Calculated properties

compound; space group; case; method; remark; result
clean (110) facet of NiAl; -; ordered monolayer of the phosphonic acid C18H39O3P (R-PO(OH)2 → RPO3H* + ½ H2, R = octadecyl); BEEF-vdW on rev-vdW-DF2 geometries; "not checked against measurements; a small difference, which magnifies errors"; reaction energy ΔEr per molecule inserted into the monolayer (from 3.46 to 4.33 molecules/nm², negative if downhill) -4.5 eV
amorphous Ga-Zn oxide (Ga:Zn = 1:1); -; "Ga atom (bonded to 4 O; 3.99 Å from the defect) at an O vacancy holding two H (charge 0; as two H on metals; the missing O was bonded to 2 Ga and 1 Zn; nearest metals Ga at 1.8 Å, Ga at 2.1 Å, Zn at 2.1 Å, Ga at 3.5 Å and Zn at 3.7 Å)"; LAK on r²SCAN geometries; "such values missed their lab check; a learned potential made the glass"; gallium-71 quadrupolar coupling C_Q 13.3 MHz
elementary step Pt(acac)2* + O* → Pt(acac)* + CH₃C(O)₂CHC(CH₃)O* (acac = acetylacetonate) on Pt(111); -; acac: acetylacetonate; harmonic transition-state theory on r²SCAN+rVV10//rev-vdW-DF2; "the same calculation in rev-vdW-DF2 missed its lab check on barriers; the saddle is only one stage's, and another may be higher; DFT didn't follow the whole path"; "log₁₀(k1/s⁻¹), forward step, per site with θ = 1 for each adsorbed reactant, T = 200 °C -6.2; log₁₀(k1/s⁻¹), forward step, per site with θ = 1 for each adsorbed reactant, T = 300 °C -3.1; log₁₀(k1/s⁻¹), forward step, per site with θ = 1 for each adsorbed reactant, T = 400 °C -0.9; log10 kb (s⁻¹ per site, unit coverages) at 300 °C 3.2"
initially bare amorphous InGaZnO4, then modified (O replaced by 2 F: 3.4 per nm²); -; recoil ejection of GaF from the surface, kick along the outward normal to the group GaF as a whole with ligands that it shared with its neighbours, which has 2 Ga-O, 2 Ga-F and 1 F-Zn bonds to the surface and whose Ga lies 1.52 Å below the highest atom, 1.16 nm² cell at 0 K; r²SCAN+rVV10 on r²SCAN geometries; "not checked against measurements; a learned potential made the glass"; E_removal (neutral GaF to infinite separation, unrelaxed) 10.16 eV
step in which adsorbed cyclo[C(CH₃)(SiH₃)CHCHCHCH] gives up H to the Si-terminated ZrSi₂(021) surface (axes c < a < b), leaving cyclo[C(CH₃)(SiH₂)CHCHCHCH]*; -; -; harmonic transition-state theory on optB88-vdW//rev-vdW-DF2; the same calculation in rev-vdW-DF2 missed its lab check on barriers; "log10 of the forward rate coefficient in s⁻¹ at 200 °C 11.3; log10 of the forward rate coefficient in s⁻¹ at 300 °C 11.7; log10 of the forward rate coefficient in s⁻¹ at 400 °C 11.9; log10 kb (s⁻¹ per site, unit coverages) at 300 °C 3.3; reactive sticking coefficient at 300 °C (log10) 0.0"
Al₃Zr; I4/mmm; vacancy–O defect pair (v(Zr)–Oᵢ), D0_23 structure; LAK + defect scattering theory; not checked against measurements; direction-averaged residual resistivity per atomic percent in the dilute limit 62.4 μΩ cm per at.%
Hf; P6₃/mmc; interstitial Cr (Crᵢ) diffusion; PBEsol on r²SCAN geometries; not checked against measurements; solution energy at the highest saddle point, relative to bulk Cr 2.73 eV
reaction Ru(CH2CHCHCH2)(PhEt)* → Ru(cyclo[C(CH2CH2)CHCHCHCHCH])(CH2CHCHCH2)* + H* on Ru(10-15) precovered with 5.9 CO per nm²; -; 1.69 nm² cell, PhEt: ethylbenzene; harmonic transition-state theory on rev-vdW-DF2; "this method missed its lab check on clean surfaces' barriers; an adsorbed state may be short-lived; may be too fast, as any rise to the separated fragments isn't counted"; "log10 of the forward rate coefficient in s⁻¹ at 200 °C 1.4; log10 of the forward rate coefficient in s⁻¹ at 300 °C 3.2; log10 of the forward rate coefficient in s⁻¹ at 400 °C 4.5"
tetragonal (P42/nmc) phase of Hf₀.₅Zr₀.₅O₂ doped with Cr on 12.5% of cation sites, with 3.12% of the O sites vacant for charge compensation; -; 0 GPa, Hf₁₄Zr₁₄Cr₄O₆₂ quasirandom supercell, single configuration; GGA-PBEsol; "the same calculation in r2SCAN+rVV10 missed its lab check; the tetragonal cell is distorted, and is tetragonal only on average"; energy relative to the polar o-phase (Pca2_1) 13.8 meV per formula unit
YAl₃N₄; Cm; Gd substituting for Al (Gd(Al)), ordered-alloy cell, site 2a, N coordination number 4, mean interatomic distance to these N atoms 1.96 Å; r²SCAN; -; Bader charge of the Gd atom in charge state 0 1.88 e
reaction Mo((CH3)3CN)2(CH3NCH2)(N(CH3)2)* → Mo((CH3)3CN)2(N(CH3)2)* + CH3NCH2* on Mo/Si-terminated tetragonal MoSi2(110); -; -; r²SCAN+rVV10//rev-vdW-DF2; this method puts whole depositions too far uphill; reaction energy at infinite separation of the adsorbed species -1.67 eV
bare RuO2(110); -; ordered monolayer of the alcohol C12H26O (R-OH → RO* + H*, R = dodecyl, H* on a surface anion), 3.4 molecules per nm², 2 per cell; rev-vdW-DF2; "this kind of calculation missed its lab check; r2SCAN+rVV10's magnetism here may be an artefact; such changes were mostly too negative; without spin, though the layer may be magnetic"; change in work function after coating (Δφ) -0.68 eV
Si; -; Zn–In defect pair (Zn(Si)–In(Si)), ground-state configuration in each charge state; DD-r²SCAN; -; "relaxation volume for q = -1, EF at the VBM 13.1 Å3; relaxation volume at charge -1, Fermi level at the bottom of the conduction band 15.8 Å3; strain derivative of the defect formation energy, dE_f/dε, for biaxial tension in the (001) plane, q = -1, EF at the VBM -102 meV/%; strain derivative of the defect formation energy for uniaxial stress along [110] (tensile strain positive), charge state -1, EF at the VBM, minimum over defect orientations -103 meV/%; upper limit over orientations of the formation energy vs. tensile strain slope, uniaxial stress along [110], charge -1, Fermi energy at the valence band edge 7 meV/%"
monoclinic ZrO₂; P2₁/c; As substituting for O (As(O)), 4-coordinate O site, mean O–Zr bond length 2.21 Å, spin-only moments 1 μB (charge +4) and 0 μB (charge +3); r²SCAN; "it has rearranged away from the named sites; one charge is never the lowest (negative U)"; "total mass-weighted distortion ΔQ (+4/+3) 1.88 amu^½ Å; largest single-atom relaxation between charge states +4 and +3 0.10 Å"
B3-type AlN with cation-site occupancies of 16.7% Be and 16.7% Ge; -; 0 GPa, Al₃₂Be₈Ge₈N₄₈ quasirandom supercell, single configuration; LDA; not checked against measurements; energy difference from the wurtzite phase, E − E_wurtzite 7.4 meV per formula unit
wurtzite AlN; P63mc; Os on Al's site, charge +3, spin 1, about C3v symmetry, nucleus: N with 1 Os at 1.90 Å and 3 Al at 2.01 Å, 1.9 Å from the atom with the most spin; HSE; -; "¹⁴N isotropic hyperfine coupling constant 0.70 MHz; ¹⁴N dipolar HFCC A_dip (A∥ = A_iso + 2A_dip) -2.81 MHz; quadrupolar coupling constant CQ for nitrogen-14 2.10 MHz; asymmetry parameter η 0.00; Voronoi atomic spin population ρ 0.173 electrons; s-projected spin magnetization within the atom's PAW sphere 0.002 electrons"
bare β-Ga2O3(010); -; "surface Ga atom (bonded to 3 O, and to Cl of the adsorbate; 0.2 Å below the adsorbate-free surface's top heavy atom; one of 2 alike) beside reacted AlCl3 (split into AlCl2 (on Ga and O) and Cl (on Ga)), coverage 0.73 per nm²"; r²SCAN ΔSCF on r²SCAN+rVV10 geometries; "its lab check passed, but had no case like this; the surface is metastable, as it has a lower form; its calibration, in a metal, may not carry over; other products may be lower"; EB(Ga 2p3/2) (adsorbate-free surface E_vac = 0, calibrated to one experimental line) 1123.25 eV
α-quartz SiO₂(0001) surface with 9.7 geminal OH groups per nm²; -; "etch step (*O)SiCl3 + HCl(g) + H2O(g) → *OH + H2O(g) + SiCl4(g) (HCl breaking the last Si-O back bond, with H2O as the proton's relay; once the site has reacted with 1 HCl), 1.44 nm² surface cell"; HSE06-D3(BJ)//r²SCAN+rVV10; "not checked against measurements; a proton is already shared or passed in the adsorbed state"; coadsorption energy E_coads of both reactant molecules (negative = bound) -1.10 eV
amorphous In-Ga-Zn-O (In:Ga:Zn = 1:1:4); -; O atom (neighbours Ga at 1.85 Å (which has 4 O), Zn at 1.93 Å (5 O), Zn at 1.93 Å (4 O)), quenched structure 5, no defects, broadening of 1 eV, energy axis shifted so the ZnO peak matches experiment; r²SCAN with half a core hole; "not checked against measurements; a learned potential made the glass"; "O K-edge absorption cross section at the 1st of 4 peaks 1.18 Mb; absolute height of the 2nd of 4 peaks in the oxygen K-edge absorption spectrum 1.24 Mb; O K-edge NEXAFS cross section at the 3rd of 4 maxima 0.73 Mb; maximum cross-section of the 4th of 4 peaks in the O K-edge absorption spectrum 0.43 Mb"
Si₃H₈* → SiH₃SiH₂* + SiH₃* on the Ni/Si-terminated NiSi(111) surface with 0.6 iPr-dad nm⁻² preadsorbed; -; 1.54 nm² cell, iPr-dad: 1,4-diisopropyl-1,4-diazabutadiene; RPBE//rev-vdW-DF2; "not checked against measurements; an adsorbed state may be short-lived"; reaction energy at infinite separation of the adsorbed species -1.40 eV
amorphous In-Ga-Zn-O (In:Ga:Zn = 1:1:2); -; "O atom (neighbours Zn at 1.89 Å (which has 4 O), Zn at 1.96 Å (4 O), In at 2.14 Å (5 O); 2.31 Å from the defect) at an O vacancy (charge +2; the missing O was bonded to 2 In and 2 Zn; nearest metals Zn at 2.3 Å, In at 2.3 Å, In at 2.3 Å, Zn at 2.8 Å and Zn at 3.2 Å), 1 eV broadening applied, energy calibrant: measured ZnO peak"; r²SCAN with a full core hole; "such values missed their lab check; a learned potential made the glass"; "O K-edge XANES onset energy at σ = 0.25 Mb 531.17 eV; normalized first moment of the O K-edge XAS spectrum over 528–548 eV 538.60 eV; oxygen K-edge absorption peak energy (1st of 4 peaks) 533.0 eV; O K-edge absorption peak energy (2nd of 4 peaks) 535.3 eV; O K-edge XAS peak energy E_peak (3rd of 4) 540.1 eV; energy of the 4th of 4 peaks in the oxygen K-edge X-ray absorption spectrum 544.2 eV"
h-BN; P6₃/mmc; O–O defect pair (O(N)–O(N)), q=-1, S=1/2, approx. C1, expt. lattice; r²SCAN on HSE06 geometries; -; "total boron spin population 0.83 electrons; total nitrogen spin population 0.08 electrons; total oxygen spin population 0.09 electrons"
Ag; Fm3̄m; substitutional Sn on the Ag site at the 1/2⟨110⟩ edge dislocation, b = 1/2⟨110⟩, line direction ⟨112⟩, slip plane (111), defect spacing of 9.9 Å along the line; GGA-PBEsol; -; "dNN(Sn) in the bulk 2.90 Å; Löwdin charge of Sn in the bulk -0.98 e"
Si–O bond cleavage in Si(OH)₃-OSi(CH₃)₃ (silylated oxide or low-k film cluster model) by HF₂⁻ in aqueous solution; -; 1 M etchant, 3 more waters treated explicitly, associative channel; ωB97M-V/C-PCM//B3LYP-D4; this method missed its lab check; "Gibbs free energy of the reactant complex relative to the separated reactants at 25 °C 6.9 kJ/mol; Gibbs energy of activation for TS1 measured from the separated reactants (Si-F formation and H transfer, 25 °C) 91.3 kJ/mol; Gibbs free energy of the intermediate (adduct) relative to the separated reactants at 25 °C 47.7 kJ/mol; relative free energy of the product complex (PC) at 25 °C, with the sum of the isolated reactants set to zero 12.9 kJ/mol"
bixbyite In₂O₃; -; Te substituting for O (Te(O)), ground-state configuration in each charge state; HSE; not checked against measurements; "(2+/0) defect level above the top of the valence band 2.19 eV; pressure coefficient of the (+2/0) transition level relative to the valence band maximum 8 meV/GPa; pressure dependence of the (+2/0) level depth below EC, d(EC − ET)/dP 29 meV/GPa"
elementary step SiHCl₃* → SiCl₃* + H* on CoSi(100) (Co/Si termination, PF₃ precoverage 4.3 nm⁻²); -; surface cell area 1.17 nm²; harmonic transition-state theory on RPBE//rev-vdW-DF2; may be too fast, as any rise to the separated fragments isn't counted; log10 γ (reaction probability per gas-phase collision with the surface, no blocking by the layer, 300 °C) -18.0
OH-terminated amorphous Ta₂O₅ (4.7 OH/nm²); -; reaction O-H* + AlCl3 → O-AlCl2* + HCl (first ligand exchange), 1.27 nm² surface cell; HSE06-D3(BJ)//r²SCAN+rVV10; "r2SCAN+rVV10 missed its lab check on barriers; a higher saddle may lie on the way; one patch of a glass that a learned potential made; other bonds change too"; Ea (relative to the adsorbed state) 1.16 eV
amorphous Si₃N₄ slab bearing 4.3 NH₂ and 4.3 NH per square nanometer of surface; -; "band of the rock of CH3 bonded to Si (mixed with the wag of NH2 bonded to Si; the 4th highest in wavenumber of 4 such; one mode per cell) at the reacting site after the step N-H* + SiMe3(NMe2) → N-SiMe3* + HNMe2, cell area 1.2 nm²"; rev-vdW-DF2; "not checked against measurements; one small patch, and a learned potential made the glass; the product may have lower forms"; IR intensity per cell with the field normal to the surface 1.4 km/mol
Si-O bond breaking by H2O, with assistance from H₃PO₄, in the water-solvated Si(OH)₃-OSi(OH)₂F cluster model of SiO₂; -; 1 M etchant, 3 more waters treated explicitly, associative channel; B3LYP-D4/C-PCM; this method missed its lab check; ΔG at 25 °C from the lower to the upper of the two points defining the ωB97M-V barrier 66.8 kJ/mol
the reaction SiHCl3* → SiCl3* + H* on Si-terminated NbSi2(10-12) precovered with 6.5 Br per nm²; -; 1.53 nm² cell; r²SCAN+rVV10//rev-vdW-DF2; "the same calculation in rev-vdW-DF2 missed its lab check on clean surfaces' barriers; the barrier may be too high, as the path starts above the reactants' lowest state; the surface itself rearranges; the layer rearranges into a higher form than its reference, and a lower one may exist; the clean surface's value is doubtful"; transition-state energy relative to that on the clean surface, both referenced to the gas phase 1.34 eV
the aqueous cleavage of the Si-Ge bond of Si(GeH3)(OH)2-GeH3 (a cluster model of SiGe) by F⁻; -; 1 further explicit water, etchant at 1 mol/L, associative path; ωB97M-V/SMD//B3LYP-D4; "this method missed its lab check; the change with temperature is unreliable; with so few waters the barrier may be far off; ωB97M-V's barriers for Ge and SiGe are far above those from measured etch rates"; "Δ‡G at 80 °C (greatest increase from the reactants or any preceding local minimum) 18.9 kJ/mol; per-bond log10 TST rate (rate in s⁻¹) for 1 M etchant at T = 80 °C 10.1"
clean anatase TiO₂(101); -; "surface Ti atom (bonded to 5 O, and to Cl of the adsorbate; 0.8 Å below the adsorbate-free surface's top heavy atom; one of 3 alike) beside intact adsorbed ZrCl4, coverage 0.86 × 10¹⁴ cm⁻²"; r²SCAN+rVV10; -; "smallest bond length d(Ti–O) 1.84 Å; longest Ti-O bond distance 2.01 Å; bond length between surface Ti and adsorbate Cl 2.48 Å"